Simulation summary

N3 V1 W2 in #38; PET-OMat-S (machine-learned potential); enthalpy of formation: -0.6 eV/atom